Al-site Cl at the [1-10] symmetric tilt Σ3 (112) grain boundary in CsCl-type IrAl, solute coverage of one atom per 0.88 nm² / DFT (PBEsol) (remark: not checked against measurements) / Rice-Wang ΔW_sep per solute, most favorable free-surface site on either side of the fracture (< 0 embrittling): -3.65 eV
one Mg atom on free-standing graphene with a divacancy, at the transition state for passing through / r2SCAN+rVV10 / magnitude of z relative to the sheet midplane: 1.36 Å / QB(Mg): 1.47 e / Hirshfeld magnetic moment of Mg: 0.00 Bohr magnetons / spin moment of the whole cell (N↑ − N↓): 0 Bohr magnetons / shortest magnesium–carbon distance: 2.19 Å / structural deformation energy of the sheet: 0.90 eV
one Sc atom on suspended graphene containing a single C vacancy, at the transition state for crossing the sheet / r2SCAN+rVV10 / magnitude of z relative to the sheet midplane: 0.04 Å / QB(Sc): 1.73 e / Hirshfeld magnetic moment of Sc: 0.13 Bohr magnetons / spin moment of the whole cell (N↑ − N↓): 1 Bohr magnetons / shortest scandium–carbon distance: 1.94 Å / structural deformation energy of the sheet: 3.98 eV
a-In-Zn-O (cation ratio In:Zn = 1:1), O atom (bonded to 2 In and 2 Zn at 1.91 to 2.18 Å), defect-free, melt-quenched sample 2 / LAK on r2SCAN geometries (remark: such values missed their lab check; a learned potential made the glass) / C_Q(¹⁷O): 1.39 MHz
a-In-Ga-O (cation ratio In:Ga = 2:1), In atom (neighbours O at 2.02, 2.03, 2.11, 2.36 and 2.51 Å; nearest metal Ga at 3.18 Å; 2.6 Å from the defect) at an O vacancy (charge +1; the missing O was bonded to 1 In and 2 Ga; nearest metals Ga at 2.1 Å, Ga at 2.5 Å, In at 2.6 Å, In at 3.3 Å and Ga at 3.3 Å) / HSE06 on r2SCAN geometries (remark: not checked against measurements; a learned potential made the glass; it may ionize in a larger cell; this method's Ga and In couplings were 30 to 70% too small in two measured radicals; the isotropic part lacks core polarization; this form is never the stable one in HSE06) / ¹¹⁵In hyperfine tensor average (Axx + Ayy + Azz)/3: 193 MHz / smallest-magnitude principal value of the ¹¹⁵In hyperfine tensor: 190 MHz / ¹¹⁵In hyperfine interaction along the principal axis of second-strongest coupling: 191 MHz / ¹¹⁵In hyperfine coupling tensor principal component (largest in magnitude): 198 MHz
monoclinic HfO2 [P21/c, No. 14], cobalt interstitial (Co_{i}), charge 0, spin 1/2, about C1 symmetry, nucleus: Co with 4 O at 1.92 to 2.16 Å and 5 Hf at 2.60 to 2.75 Å, part of the defect and with the most spin / r2SCAN on HSE06 geometries (remark: transition-metal guests' couplings missed their lab check; the orbital term is left out, and may be large; in a test radical the isotropic part was over 25% off the all-electron value) / ⁵⁹Co Fermi contact coupling constant: -240 MHz / axial hyperfine interaction constant b for Co-59 (A∥ = a + 2b): 97.1 MHz
amorphous In-Ga-Zn oxide (In:Ga:Zn = 2:1:2), In atom (bonded to 5 O at 2.05 to 2.17 Å), defect-free, quenched sample 3 / DFT (r2SCAN) (remark: such values missed their lab check, which had only other elements; a learned potential made the glass; the sign means little, as η is near 1) / ¹¹⁵In C_Q: 125 MHz / EFG asymmetry parameter η: 1
Sb_4 on monolayer h-BN, unreacted adsorbed state / r2SCAN+rVV10 (remark: this method missed its lab check) / energy of the heaped or upright form less the flat-lying form: -1.68 eV
amorphous In-Ga-Zn oxide (In:Ga:Zn = 1:4:1), Ga atom (neighbours O at 1.85, 1.86, 1.86 and 2.00 Å; nearest metal In at 3.15 Å; 2.04 Å from the defect) at an O vacancy (charge +1; the missing O was bonded to 3 Ga; nearest metals Ga at 1.8 Å, Ga at 2.0 Å, Ga at 2.2 Å, Zn at 2.9 Å and Ga at 2.9 Å) / LAK on r2SCAN geometries (remark: a learned potential made the glass; it may ionize in a larger cell; this form is never the stable one in HSE06) / s-projected atomic spin population (PAW sphere): 0.007 electrons / p-projected spin density integrated over the atomic PAW sphere: 0.002 electrons / d spin density integrated over the atom's PAW sphere: 0.000 electrons
the reaction BHCl2* → BCl2* + H* on Ru(0001) / RPBE//rev-vdW-DF2 / activation barrier relative to the adsorbed reactant: 0.17 eV / apparent activation barrier, referenced to the gas-phase reactant: -0.87 eV
OH-covered (0001) face of α-Al2O3 bearing 15.3 bridging OH groups per square nanometre, ordered monolayer of the aminosilane C15H35NSi (O-H* + R-SiMe2(NMe2) → O-SiMe2R* + HNMe2, R = undecyl), 2-molecule cell, 3.41 molecules/nm² / rev-vdW-DF2 (remark: this kind of calculation missed its lab check; such changes were mostly too negative) / change in work function after coating, taken as the vacuum-level step with band bending neglected: 0.45 eV
decomposition of adsorbed CNH to adsorbed NH and adsorbed atomic carbon on Si-terminated Mo3Si(110) / optB88-vdW//rev-vdW-DF2 (remark: the same calculation in rev-vdW-DF2 missed its lab check) / activation barrier relative to the adsorbed reactant: 1.18 eV